surface reaction CH₃NCCH* → CH₂NCCH* + H* over θ-CuAl₂(101) (Al/Cu termination); r²SCAN+rVV10//rev-vdW-DF2 (remark: the same calculation in rev-vdW-DF2 missed its lab check); activation barrier from the adsorbed reactant: 1.31 eV
CH₃CO* dissociation into CH₃* and CO* on O-precovered Rh(111) (11.9 O/nm²), 1.01 nm² cell; rev-vdW-DF2 (remark: this method missed its lab check on clean surfaces' barriers); activation barrier from the adsorbed reactant: 1.29 eV; reverse activation barrier from the separately adsorbed products: 1.65 eV; energy of the transition state less that on the clean surface, both relative to the gas: 1.00 eV
elementary step Mo(C₆H₆)₂* → Mo(C₆H₆)* + C₆H₆* over Mo(321) in the presence of 6.6 preadsorbed CO species per nm², 1.67 nm² cell; RPBE//rev-vdW-DF2 (remark: a bond is so stretched that an adsorbate may be little more than its pieces; the saddle has no imaginary mode on a rigid slab; a lower path may have been missed; the reactant is unbound in this method, so this means little); activation barrier from the adsorbed reactant: 0.79 eV
breakdown of CH₂CO already adsorbed on Al/Ru-terminated RuAl(110) into CH₂* and CO*; optB88-vdW//rev-vdW-DF2 (remark: the same calculation in rev-vdW-DF2 missed its lab check; the saddle is mainly another motion than the bond's breaking); activation barrier from the adsorbed reactant: 0.65 eV; energy of the transition state relative to the gas-phase reactant: -1.42 eV
adsorbed CH₃CH₂I → adsorbed C₂H₅ + adsorbed I on Ru(0001) bearing 1.9 adsorbed chd per nm², 1.59 nm² cell, chd: 1,3-cyclohexadiene; RPBE//rev-vdW-DF2 (remark: further bonds break past the saddle); activation barrier from the adsorbed reactant: 0.20 eV; reverse activation barrier from the separately adsorbed products: 1.38 eV
the reaction SiH3N(CH3)2* → SiH2N(CH3)2* + H* on Si-terminated CoSi2(111) precovered with 2.7 Me-amd per nm², 1.49 nm² cell, Me-amd: N,N'-dimethylacetamidinate; r²SCAN+rVV10//rev-vdW-DF2 (remark: the same calculation in rev-vdW-DF2 missed its lab check on clean surfaces' barriers; an adsorbed state may be short-lived; the layer has a lower arrangement that the search missed); activation barrier from the adsorbed reactant: 0.62 eV
SiF₂CH₃* → CH₃* + SiF₂* on the Mo/Si-terminated tetragonal MoSi₂(110) surface; optB88-vdW//rev-vdW-DF2 (remark: the same calculation in rev-vdW-DF2 missed its lab check); activation barrier from the adsorbed reactant: 0.99 eV
reaction Ir(MeCp)(cod)* → Ir(cyclo[C(CH2)CHCHCHCH])(cod)* + H* on Ir(111) precovered with 3.7 NH per nm², 1.61 nm² cell, cod: 1,5-cyclooctadiene; optB88-vdW//rev-vdW-DF2 (remark: the same calculation in rev-vdW-DF2 missed its lab check on clean surfaces' barriers; the layer has a lower arrangement that the search missed; the search may have missed a lower arrangement of the layer); activation barrier from the adsorbed reactant: 1.30 eV